Computed values

[PBEsol] Pt2Co2SiSn3 (space group Pm): mean distance from the Sn site to its first shell of neighbours = 2.748 Å